Calculated properties

Formula	Space group	Method	Remark	ω_max(Γ) [cm-1]
rhombohedral Bi₃AlO₆	R3	GGA-PBEsol	without LO-TO splitting	591